1. ordered Ga0.6Al0.4As0.2Sb0.8 (Imm2), +1.5% uniaxial strain parallel to [010]: HSE06 cell length a 4.283 Å, b-axis length 4.353 Å, c 30.07 Å, crystallographic density D_x 4.889 g/cm³, mean nearest-neighbour distance 2.614 Å, minimum first-shell distance around As 2.523 Å
2. La2Te2S (R-3m): r²SCAN+D3(BJ) cell length a 4.486 Å, c 30.56 Å, crystallographic density D_x 5.285 g/cm³, mean nearest-neighbour distance 3.097 Å, mean nearest-neighbour (NN) distance of tellurium for a coordination number of 3 3.089 Å
3. AlBrI2 (Cm): HSE06+D3 cell length a 14.24 Å, b-axis length 4.081 Å, c 6.207 Å, crystallographic density D_x 3.663 g/cm³, mean nearest-neighbour distance 2.407 Å, lattice angle β of the conventional cell 115.0 degrees
4. WMoTiC3 (P-6): r2SCAN cell length a 5.095 Å, c 2.797 Å, crystallographic density D_x 9.605 g/cm³, mean nearest-neighbour distance 2.189 Å
5. ordered Ba0.5Sr0.5AgP (P-3m1), -3.6% (0001) biaxial strain: r2SCAN cell length a 4.295 Å, c 8.862 Å, crystallographic density D_x 5.896 g/cm³, mean nearest-neighbour distance 2.760 Å, minimum first-shell distance around Ba 3.392 Å, first-shell Ba bond distance (max.) 3.404 Å
6. KLaO2 (P6_3/mmc): r2SCAN cell length a 3.706 Å, c 12.55 Å, crystallographic density D_x 4.670 g/cm³, mean nearest-neighbour distance 2.563 Å; vs experiment: KLaO2 (α-NaFeO2 type, R-3m): density 4.68 g/cm³ (powder, directly measured, not X-ray density)
7. LiGaSSe (I2_12_12_1), -2% (010) biaxial strain: HSE06 cell length a 5.541 Å, b-axis length 5.894 Å, c 10.37 Å, crystallographic density D_x 3.680 g/cm³, mean nearest-neighbour distance 2.351 Å, first-shell Ga bond distance (max.) 2.398 Å
8. PdCuAl2 (P4/mmm): r2SCAN cell length a 4.254 Å, c 3.006 Å, crystallographic density D_x 6.835 g/cm³, mean nearest-neighbour distance 2.604 Å